First-principles data

According to PBEsol, the band of the bend of OH bonded to Al and Si (the higher in wavenumber of 2 such; one mode per cell) at the reacting site after the step O-SiMe3* + AlMe3 → O-AlMe2* + SiMe4 (earlier: SiMe3(NMe2) binds at O-H and loses NMe2 as HNMe2) on SiO2(101) (α-cristobalite, 4.9 single silanols/nm²) (A_cell = 1.6 nm²) (remark: not checked against measurements; the product may have lower forms; rough, from few k-points) has an infrared intensity (per cell, summed over both in-plane directions) of 87 km/mol.

At the r2SCAN+rVV10 level, a C atom (in C3H9Si; bonded to 3 H and Si; one of 3 alike) of reacted SiMe3F (split into C3H9Si (on O) and F (on Hf)) on hydroxylated m-HfO2(-111) slab with 2.3 singly coordinated and 2.3 bridge-bonded OH groups per nm² of surface (0.76 nm⁻² coverage) (remark: other products may be lower) shows a bond length C-H of 1.09 Å, a bond length C-Si of 1.86 Å and a height above the adsorbate-free surface's top heavy atom of 2.4 Å.